Computed values

zinc-blende ZnS | r2SCAN | harmonic mean of the directional hole effective masses 0.399 mₑ; vs observed: hole mass 0.59 m_e (zincblende, 300 K)
Mg2Ga2S5, two-dimensional crystal | r²SCAN+D3(BJ) | enthalpy of formation -1.3 eV atom⁻¹
CeCuOS in P4/nmm, #129 | r2SCAN | near-Fermi-level density of states (DOS, window half-width ≈ 0.4 eV) 0.700 states/eV per atom | degree of spin polarisation around E_F 95.49 % | highest spin magnetic moment among all atomic sites 0.915 μ_B
BaAlSnH in P3m1 | HSE06 | harmonic mean of the directional hole effective masses 0.216 mₑ
Ti2Si in P4/nmm, #129 | PET-MAD-S 1.6 (machine-learned potential) | enthalpy of formation -0.7 eV atom⁻¹
Co2Cu2NiAg in Cm, #8, 2 + 2 superlattice | vdW-DF-cx (remark: doubtful: it includes the strain energy of another functional's geometry) | enthalpy of formation 0.2 eV atom⁻¹
LiCu2Pd2In in P-4m2, #115, 2 + 2 superlattice | PET-MAD-S 1.6 (machine-learned potential) | enthalpy of formation -0.2 eV atom⁻¹
ordered CaSi0.5Ge0.5O3 in R-3m, #166, 2 + 2 superlattice | rigid-ion Morse (force field) | bulk elastic modulus 224 GPa
VPdAu in Pmmm, 1 + 1 superlattice | vdW-DF-cx | near-Fermi-level density of states (DOS, window half-width ≈ 0.4 eV) 0.834 states/eV per atom
CuAgAl2O4 in R-3m, #166, 2 + 2 superlattice | r2SCAN | m_e* 1.19 mₑ
Zr2WSiGe in P2/m, #10, 4 + 4 superlattice | r2SCAN | mass density 8.915 g/cc | mean nearest-neighbor separation 2.588 angstrom | unit-cell edge length a 6.733 angstrom | unit cell dimension b 3.811 angstrom | c lattice constant 13.56 angstrom | β (conventional cell) 90.00 degrees
BaSrOTe in P4/nmm, #129, 1 + 1 superlattice | PBEsol (remark: doubtful: two programs disagree under PBEsol) | harmonic mean of the directional hole effective masses 0.755 mₑ
Ca4NiCo3 in Pmm2, #25 | BEEF-vdW (remark: doubtful: it includes the strain energy of another functional's geometry) | enthalpy of formation 0.1 eV atom⁻¹
YNi2In in Pmma, #51 | PBEsol | calculated band gap 0.0 eV
Si2Ge2N4SO in Cm, 2 + 2 superlattice | r2SCAN | harmonic mean of the directional hole effective masses 1.950 mₑ
WAs in Pnma, #62 | LDA | near-Fermi-level density of states (DOS, window half-width ≈ 0.4 eV) 0.534 states/eV per atom
MgCo2In in P4/mmm, #123 | r2SCAN | unit-cell edge length a 4.261 angstrom | c lattice constant 3.078 angstrom | mass density 7.635 g/cc | mean nearest-neighbor separation 2.628 angstrom | average bond length from Co to its 8 closest atoms 2.628 angstrom
Ca2MgBeSb2H2 in P3m1, #156, 3 + 3 superlattice | BLYP | calculated band gap 0.6 eV
LaAlTeSe in Pm, 3 + 3 superlattice | PBEsol | calculated band gap 0.3 eV
ordered Cr2FeAl0.5Ga0.5 in Pmmm, #47, 1 + 1 superlattice | SevenNet-0 (machine-learned potential) | enthalpy of formation -0.2 eV atom⁻¹
Ca2VO3 in P-3m1 | HSE12s (remark: not the ground state) | magnetization M 0.5 Bohr magnetons per atom
Bi2VSbO8 in P2/c, 2 + 2 superlattice | WC (remark: doubtful) | m_e* 1.03 mₑ
Mn2NiPdAl4 in Pmmm, #47, 1 + 1 superlattice | BEEF-vdW | enthalpy of formation -0.5 eV atom⁻¹
Cd2ScN in R-3m, #166 | r2SCAN | mass density 6.356 g/cc | mean nearest-neighbor separation 2.531 angstrom | unit-cell edge length a 3.471 angstrom | c lattice constant 21.31 angstrom | average bond length from Cd to its 3 closest atoms 2.351 angstrom
CoB in Pnma | PBEsol+DMFT | largest lasting magnetic moment of any d shell in the paramagnetic regime 0.000 μ_B | largest instantaneous d-electron local moment 1.402 μ_B | quasiparticle mass renormalisation 1.286
ordered Hf0.5Ti0.5Br1.5Cl1.5 in P31m, #157, 1 + 1 superlattice | EV93 (remark: doubtful: the k-mesh, or the interpolation on it, may be too coarse) | magnetization M 0.1 Bohr magnetons per atom
GeSiC in I-4m2, #119 | r2SCAN | enthalpy of formation 0.3 eV atom⁻¹
La2Co2NiPt in Pmna, #53, 2 + 2 superlattice | PBEsol | near-Fermi-level density of states (DOS, window half-width ≈ 0.4 eV) 0.867 states/eV per atom | degree of spin polarisation around E_F -18.11 % | highest spin magnetic moment among all atomic sites 0.632 μ_B
NbCoGe in Pnma, #62 | r2SCAN | V/N 14 A^3/atom
Ca3MgN in Pm-3m | LAK (remark: doubtful: it includes the strain energy of another functional's geometry) | enthalpy of formation -0.5 eV atom⁻¹
Nb10CuAg in Cmmm, #65, 1 + 1 superlattice | r2SCAN | near-Fermi-level density of states (DOS, window half-width ≈ 0.4 eV) 0.960 states/eV per atom
Li2MnBr2Cl2 in Pmm2, 2 + 2 superlattice | r2SCAN | bulk elastic modulus 24 GPa